We ran PBEsol on Hf2CaBaO6 [Pm] (under uniaxial strain of +1.5% in the [010] direction) and found that its CBM effective mass is 0.55 m_0.
When α-germanium monosulfide is calculated with LDA, the CBM effective mass is 0.19 m_0.
When beta-quartz germania is calculated with revPBE, the CBM effective mass is 0.50 m_0.
We ran rev-vdW-DF2 on AlBN2 [Pmm2] (pressure: 1.5 GPa) and found that its CBM effective mass is 0.45 m_0.
We ran LDA on GeBi3SbS7 [P3m1] and found that its CBM effective mass is 0.22 m_0.
We ran r2SCAN on Pb2OF2 [C2/m] and found that its CBM effective mass is 0.60 m_0.
We ran PBE on bismuth sodium titanate [P4mm] (remark: doubtful) and found that its CBM effective mass is 1.02 m_0.
We ran RPBE on K3Mo2O7Br [P63/mmc] (remark: doubtful) and found that its CBM effective mass is 3.57 m_0.
We ran PBE+D3 on Sn2GeSi3N8 [Pm] (under uniaxial strain of -1.2% in the [001] direction) and found that its CBM effective mass is 0.33 m_0.
We ran PBEsol+D3(BJ) on ordered LiCl0.25I0.75 [P3m1] and found that its CBM effective mass is 0.38 m_0.
We ran mBJ on xanthoconite silver thioarsenite (uniaxial [001] strain of -3%, laterally clamped) and found that its CBM effective mass is 1.18 m_0.
When BaPb2As2O8 [P1] (-1% biaxial strain in the (010) plane) is calculated with PBEsol, the CBM effective mass is 0.49 m_0.
We ran revTPSS on AlGa2InO6 [R3] and found that its CBM effective mass is 0.23 m_0.
When calcite-type lutetium borate (-1% biaxial strain parallel to (0001)) is calculated with PBE+D3(BJ), the CBM effective mass is 0.48 m_0.
When AlIn3P2As2 [Cm] (+2% biaxial strain parallel to (001)) is calculated with r2SCAN, the CBM effective mass is 0.07 m_0.
We ran PBEsol on SrCaTi2O6 [I-42m] (remark: doubtful) and found that its CBM effective mass is 0.82 m_0.